DFT results

Crystal, Symmetry, System, Theory, Remark, Result
Ca7Pb3O2, Cmmm, (010) surface plane, r2SCAN, "on (010), next to Ca and Pb", "energy barrier for dissociating gaseous N2 on the surface (r²SCAN) 1.23 eV; E_ads(dissociated N2, adjacent fragments, r2SCAN) -0.29 eV"
Co2NbGa, Fm-3m, (110) surface plane, r2SCAN, "on (110), with the saddle 0.30 eV below the gas", energy barrier for dissociating gaseous N2 on the surface (r²SCAN) 0.00 eV
eta2-CuAl, C2/m, (010) surface, r2SCAN, "on (010), nearest to Al", "energy barrier for dissociating gaseous N2 on the surface (r²SCAN) 1.06 eV; E_ads(dissociated N2, adjacent fragments, r2SCAN) -0.71 eV"
DyFe2Al, P-3m1, (10-10) surface, r2SCAN, "on (10−10), nearest to Fe", energy barrier for dissociating gaseous N2 on the surface (r²SCAN) 0.06 eV
Hf3CuO, Cmcm, (010) surface plane, r2SCAN, "on (010), with the saddle 3.29 eV below the gas", energy barrier for dissociating gaseous N2 on the surface (r²SCAN) 0.00 eV
CaIr2GaGe, I4mm, (100) surface, r2SCAN, "on (100), next to Ca and Ir", "energy barrier for dissociating gaseous N2 on the surface (r²SCAN) 0.86 eV; energy barrier for N2 dissociation from the molecularly adsorbed state (r²SCAN) 1.76 eV; r2SCAN transition-state energy for N2 dissociation 0.863 eV; E_ads(dissociated N2, adjacent fragments, r2SCAN) 0.38 eV"
FeCo6, R-3, (0001) surface plane, r2SCAN, "on (0001), next to Co", energy barrier for dissociating gaseous N2 on the surface (r²SCAN) 1.34 eV; energy barrier for N2 dissociation from the molecularly adsorbed state (r²SCAN) 1.69 eV; r2SCAN transition-state energy for N2 dissociation 1.335 eV